Computed values

## NaAcMnWO6 in Pc
DFT (r2SCAN) results
mean atomic volume: 12.8 Å³/atom

## yttrium hafnium vanadium oxide YHf2VO8 in I-42m
DFT (r2SCAN) results
calculated direct band gap: 2.84 eV

## CaCu2O4 in Pbcm, (100) surface, slab: large
the study of adsorption in HSE06 (starting from r2SCAN's structures) results
adsorption energy E_ads of OH calculated with the HSE06 hybrid functional: 2.07 eV

## Ti2Ta2O9 in C2/c, (111) surface
DFT (r2SCAN) results
IP: 7.21 eV